Computed values

Formula & Symmetry & Case & Functional & Remark & Result \\
\hline
stannite-type Cu$_2$HgGeS$_4$ & - & vanadium-for-Ge substitution, 1/4 substitution & DFT-PBEsol & doubtful: the moment doesn't fit the electron count, so bands are partly filled on this k-mesh & computed gap between filled and empty levels 0.000 eV \\
Sc$_4$PdNi$_2$Zn & R$\bar{3}$m & - & vdW-DF2 & - & density of states within about 0.2 eV of the Fermi level 0.823 states/eV per atom \\
Ti$_2$TaZn$_6$ & P6/mmm & (10$\bar{1}$0) slab, 6.3 Å thick film & DFT-PBEsol & - & density of states within about 0.2 eV of the Fermi level 1.155 states/eV per atom \\
La2YNi & Pnma & (100) surface, 10.4 Å film & HISS & doubtful: it includes the strain energy of another functional's geometry & surface energy 1.0 J/m² \\
Pb4CdS5 & I4 & (110) surface, 19.4 Å film & DFT-r2SCAN & - & computed band gap 1.5 eV \\
NaLi$_5$Te$_2$F$_2$ & I4/mmm & - & M06-HF & - & computed band gap 8.7 eV \\
RuB & P-6m2 & Pt substituting for Ru, 1 in 18 & MACE-MPA-0 (machine-learned potential) & - & substitution energy 0.3 eV \\
VRh & P4/mmm & Fe substituting for V, 1 in 16 & DFT-PBEsol & - & substitution energy 0.4 eV \\
Cr$_2$Co$_3$Ir$_3$ & Fmmm & - & MACE-MPA-0 (machine-learned potential) & - & volume 13 Å³ per atom \\
YGaF$_6$ & Fm$\bar{3}$m & neutral Ga vacancy, 32-atom cell, μ$_i$ = μ$_i$(pure element) & vdW-DF2 & doubtful: it includes the strain energy of another functional's geometry & formation energy 13.5 eV \\
InAl$_5$P$_3$As$_3$ & P3m1 & - & DFT-r2SCAN & - & density of states within about 0.4 eV of the Fermi level 0.197 states/eV per atom \\
Y$_3$Ni$_8$Ga & Cm & neutral Y vacancy (next to 3 Ga, 12 Ni and 1 Y), 36-atom simulation cell & r2SCAN+SOC & - & density of states within about 0.4 eV of the Fermi level 0.775 states/eV per atom \\
LiFeSnPbO6 & R3 & - & DFT-PBEsol & - & net magnetic moment 0.2 μB per atom \\
Ti$_5$NbMo$_4$Co$_2$ & I4/mmm & - & SevenNet-0 (machine-learned potential) & - & highest zone-centre vibration of the computed cell 258.5 cm⁻¹; energy of mixing from Ti3Mo2Co and Nb3Mo2Co in the P4/mmm structure -3.369 meV/atom \\
Co2Ag & P-3m1 & - & EAM (force field) & without LO-TO splitting & highest zone-center phonon frequency 305 cm⁻¹ \\
Hf$_2$NbSb & P4/mmm & Zr-for-Nb substitution, 1/8 substitution & BLYP & doubtful: it includes the strain energy of another functional's geometry & substitution energy -0.1 eV \\
Hf$_5$ZrN$_4$O$_6$ & Cm & - & DFT-PBEsol & - & shear modulus (Hill average) 77.44 GPa; Young's modulus (Hill average) 204.4 GPa; Poisson's ratio (Hill average) 0.320 \\
In$_4$AlP$_4$Sb & Imm2 & (010) slab, 8.4 Å thick film & DFT-HSE06 & - & surface energy 0.6 J/m² \\
Nb$_2$WMo$_4$ & Fmm2 & (100) slab, 6.3 Å thick film & DFT-PBEsol & - & density of states within about 0.2 eV of the Fermi level 1.175 states/eV per atom \\
CuInSn & F-43m & (110) surface, 4.5 Å film & DFT-r2SCAN & doubtful & density of states within about 0.2 eV of the Fermi level 0.306 states/eV per atom \\
zinc-blende BeSe & F-43m & Au substituting for Be, 1 in 27 & DFT-r2SCAN & doubtful & net spin moment of the cell 1 μB \\
Mg$_2$BiAsO$_6$ & Cmcm & S-for-O substitution (4-fold site), 1/24 substitution & DFT-HSE06 & - & computed widest gap near the Fermi level 4.116 eV; computed gap between filled and empty levels 4.116 eV \\
Ca$_2$TiPd$_3$Sb$_4$ & C222 & - & DFT-PBEsol & - & density of states within about 0.4 eV of the Fermi level 0.486 states/eV per atom; spin polarisation near the Fermi level 6.54 %; largest spin moment on one atom 0.205 μB \\
Si$_6$CGe$_5$ & Pm & neutral C self-interstitial, 24-atom cell, μ$_i$ = μ$_i$(pure element) & DFT-PBEsol & - & formation energy 1.0 eV \\